Simulation summary

## orthorhombic MgZr₃ intermetallic (space group Pmmn, No. 59)
SevenNet-l3i5 (machine-learned potential) results
volume per atom: 22.6 Å3/atom

## orthorhombic Sc₂Rh₂Zn intermetallic (space group Immm, No. 71)
MACE-MPA-0 (machine-learned potential) results
wavenumber of the lowest-lying optical phonon at the Brillouin zone centre (negative if imaginary): 88.71 1/cm